{"formula": "CsSbN2", "sg": "Fd-3m", "case": "at 1 GPa", "xc": "GW (G₀W₀@HSE06)", "calculated Eg^dir [eV]": 2.145}
{"formula": "SrAl2O4", "sg": "P21", "xc": "r2SCAN", "mh* (harmonic average over directions) [mₑ]": 4.025}
{"formula": "Sc5PdIn4", "sg": "P4/mmm, no. 123", "xc": "r2SCAN", "remark": "doubtful: the average over energy may be far from the value at the Fermi level itself, and can even change the other way", "average DOS within approximately ±0.2 eV of the Fermi level [states/eV per atom]": 0.716}
{"formula": "In2AlP2As", "sg": "P3m1, no. 156", "xc": "AM05", "calculated energy gap [eV]": 0.58}
{"formula": "AlB2", "sg": "P6/mmm, no. 191", "case": "+2% [1-100] uniaxial strain", "xc": "HSE06", "average volume per atom [Å³/atom]": 8.6}
{"formula": "Al2B2N3As", "sg": "P3m1, no. 156", "xc": "OFR2", "remark": "doubtful: it includes the strain energy of another functional's geometry", "heat of formation [eV/atom]": -0.35}
{"formula": "Nb2CoAl3", "sg": "Cmmm, no. 65", "xc": "mBEEF", "remark": "doubtful: it includes the strain energy of another functional's geometry", "heat of formation [eV/atom]": -0.34}
{"formula": "K2MnS2", "sg": "Ibam, no. 72", "case": "+1.5% [100] uniaxial strain", "xc": "r2SCAN", "net spin moment [μB/atom]": 1.00}
{"formula": "Na2TeF6", "sg": "P-31m, no. 162", "case": "ordered P-31m structure with 33% unlike-atom pairs", "xc": "DSH", "remark": "doubtful: the k-mesh, or the interpolation on it, may be too coarse", "calculated energy gap [eV]": 5.64}
{"formula": "Sc2In3AlN6", "sg": "P3m1", "xc": "PET-MAD-S 1.6 (machine-learned potential)", "bulk elastic modulus [GPa]": 206}
{"formula": "RbMg4Sb3", "sg": "P4/mmm, no. 123", "case": "-1% [001] uniaxial strain", "xc": "PBEsol", "average volume per atom [Å³/atom]": 30.2}
{"formula": "Ga8N3Sb5", "sg": "P3m1, no. 156", "xc": "r2SCAN", "heat of formation [eV/atom]": 0.13}
{"formula": "Ag2HgPbS2Te2", "sg": "C2, no. 5", "case": "+1% [010] uniaxial strain", "xc": "r2SCAN", "average volume per atom [Å³/atom]": 29.7}
{"formula": "SbAsTe3", "sg": "P21/m, no. 11", "xc": "optB88-vdW", "electron effective mass m* [mₑ]": 0.10}
{"formula": "PuNTe", "sg": "P4/nmm, no. 129", "case": "+3% biaxial strain parallel to (001), zero out-of-plane strain", "xc": "HSE12", "maximum spin magnetic moment on a single atom [μ_B]": 3.735}
{"formula": "Ge2Sn2S5Se3", "sg": "P3m1, no. 156", "case": "at a pressure of 2 GPa", "xc": "HSE06+D3", "calculated energy gap [eV]": 0.71}
{"formula": "CuMoFe2Pt4", "sg": "P4/mmm", "case": "+1.5% biaxial strain in the (001) plane", "xc": "HSE06", "calculated energy gap [eV]": 0.00}
{"formula": "NbF5", "sg": "P4/n", "case": "at 3 GPa", "xc": "HSE06+D3", "remark": "doubtful", "mh* (harmonic average over directions) [mₑ]": 6.919}
{"formula": "Eu3HgSTe3", "sg": "R3m, no. 160", "case": "(11-20) biaxial strain, ε = +1%", "xc": "r2SCAN", "average volume per atom [Å³/atom]": 31.6}
{"formula": "SnGe2Si2", "sg": "Imm2, no. 44", "case": "+1.5% [100] uniaxial strain", "xc": "PBEsol", "average volume per atom [Å³/atom]": 23.9}
{"formula": "NbPt8", "sg": "I4/mmm", "xc": "r2SCAN", "calculated energy gap [eV]": 0.00}
{"formula": "WMo3S6Se2", "sg": "Imm2", "xc": "GFN1-xTB (tight binding)", "remark": "doubtful: it relaxed to a cell whose proportions differ from the given one's by over 8%", "average volume per atom [Å³/atom]": 18.0}
{"formula": "CoPd2", "sg": "Immm, no. 71", "case": "+2.25% biaxial strain parallel to (001), zero out-of-plane strain", "xc": "r2SCAN", "calculated energy gap [eV]": 0.00}
{"formula": "Sc2Pd6B", "sg": "Fm-3m, no. 225", "xc": "LAK", "average DOS within approximately ±0.2 eV of the Fermi level [states/eV per atom]": 0.686}